DFT results

DFT-PBE gives CrMoO6 (P4/mmm) a density of states within about 0.2 eV of the Fermi level of 0.475 states/eV per atom.

DFT-r2SCAN gives CoInF5 (Cmcm) a net magnetic moment of 0.00 μB/atom.